With HSEsol, we obtain for calcium silver palladium telluride (Ca7Ag16PdTe16) (C2/m, #12) a formation energy of -0.7 eV per atom.

Calculations on intermetallic PtGa3 (Cmcm, #63) with DFT-r2SCAN yield a formation energy of -0.4 eV per atom.